1. 25.9° [111] asymmetric tilt grain boundary (-9 16 -7)/(-1 1 0) in fcc Ir: PBEsol (remark: not checked against measurements) grain-boundary energy γ<sub>GB</sub> 2.14 J/m2
2. the asymmetric 43.2° grain boundary (5 -8 4)/(-10 -2 1) (Σ35) in fcc Rh: PBEsol (remark: not checked against measurements) grain-boundary energy γ<sub>GB</sub> 1.9 J/m2
3. Σ13 [001] STGB with a (510) boundary plane in FCC Cu: RPBE (remark: the same calculation in r2SCAN missed its lab check) grain-boundary energy, γ<sub>GB</sub> 0.770 J/m2
4. the Σ3 (110)/(114)[1-10] asymmetric tilt grain boundary in bcc Mo: r²SCAN (remark: this method missed its lab check) grain-boundary energy γ<sub>GB</sub> 1.728 J/m2, interface excess volume per area 0.22 Å